Simulation summary

Crystal & Space group & System & Functional & Remark & Surface energy per unit area [J/m^2] & experiment \\
\hline
B$_2$Ba$_2$CdO$_6$ & C2/m & (100)-oriented surface, slab thickness = 8.5 Å & vdW-DF-cx & doubtful: it includes the strain energy of another functional's geometry & 0.9 & - \\
Os$_2$U & P6$_3$/mmc & (10-10)-oriented surface, slab thickness = 9.3 Å & BEEF-vdW & doubtful: it includes the strain energy of another functional's geometry & 2.6 & - \\
Co$_4$CuTi$_5$ & P4/mmm & (110)-oriented surface, slab thickness = 8.3 Å & EAM (force field) & - & 1.7 & - \\
Pd2Te & I4/mmm & (001) surface, 8.2 Å film & PET-MAD-S 1.6 (machine-learned potential) & - & 0.9 & - \\
WMo2Ru3 & P-6m2 & (11-20) surface, 4.1 Å film & DFT (r2SCAN) & - & 2.8 & - \\
AgIn4 & I4/m & (001) surface, 7.3 Å film & HISS & doubtful: it includes the strain energy of another functional's geometry & 0.3 & - \\
CaNi$_2$ & P6$_3$/mmc & (10-10)-oriented surface, slab thickness = 13.0 Å & hybrid DFT (HSE06) & doubtful: it includes the strain energy of another functional's geometry & 1.0 & - \\
MgIn4Ga4 & I4/mmm & (001) surface, 4.7 Å film & DFT (PBEsol) & - & 0.6 & - \\
Cs$_2$NiRh$_2$S$_4$ & Fmmm & (110)-oriented surface, slab thickness = 10.1 Å & DFT (PBEsol) & - & 0.8 & - \\
monoclinic yttrium sesquioxide & C2/m & (001)-oriented surface, slab thickness = 22.5 Å & hybrid DFT (HSE06) & - & 2.4 & Y2O3 (monoclinic, C2/m): mean surface energy 2.78 J/m² (surface enthalpy) \\
Al$_3$As$_4$Ga$_2$P & R3m & (11-20)-oriented surface, slab thickness = 6.0 Å & SCAN+rVV10 & doubtful: it includes the strain energy of another functional's geometry & 1.0 & - \\
BrI$_2$Li$_3$ & Imm2 & (010)-oriented surface, slab thickness = 13.1 Å & optB86b-vdW & doubtful: it includes the strain energy of another functional's geometry & 0.3 & - \\
H$_6$HfK$_2$ & P-62m & (10-10)-oriented surface, slab thickness = 5.4 Å & revTPSS & doubtful: it includes the strain energy of another functional's geometry & 0.4 & - \\
Ag$_2$Cu$_7$ & I4/mmm & (110)-oriented surface, slab thickness = 5.8 Å & DFT-LDA & doubtful: it includes the strain energy of another functional's geometry & 1.7 & - \\
Ru2PtCuAl2 & Cmmm & (010) surface, 12.6 Å film & MACE-MPA-0 (machine-learned potential) & - & 2.3 & - \\
GeO$_6$PbTe & P312 & (11-20)-oriented surface, slab thickness = 5.1 Å & DFT (r2SCAN) & - & 0.8 & - \\
MgRuGa & Amm2 & (100) surface, 14.7 Å film & r2SCAN+SOC & doubtful: it includes the strain energy of another functional's geometry & 1.4 & - \\
Pd3CuGa2 & P4/mmm & (110) surface, 8.8 Å film & HISS+SOC & doubtful: it includes the strain energy of another functional's geometry & 1.1 & - \\
ordered CoSn$_{0.5}$Ge$_{0.5}$ & P2$_1$/c & (001)-oriented surface, slab thickness = 13.4 Å & HISS & doubtful: it includes the strain energy of another functional's geometry & 2.3 & - \\
Ir3Co & I4/mmm & (100) surface, 5.6 Å film & DFT (r2SCAN) & - & 3.0 & - \\
Hf$_2$PtSi$_2$ & P4/mbm & (100)-oriented surface, slab thickness = 6.3 Å & r2SCAN+SOC & doubtful: it includes the strain energy of another functional's geometry & 1.9 & - \\
Al$_2$CuNi & Fm-3m & (110)-oriented surface, slab thickness = 10.3 Å & DFT (PBEsol) & - & 1.5 & - \\
NiSb$_2$ (nickel diantimonide) & Pa-3 & (001)-oriented surface, slab thickness = 9.3 Å & DFT (r2SCAN) & - & 0.5 & - \\
F$_4$IrO$_2$Rb$_2$ & C2/m & (110)-oriented surface, slab thickness = 20.7 Å & hybrid DFT (HSE06) & - & 0.2 & - \\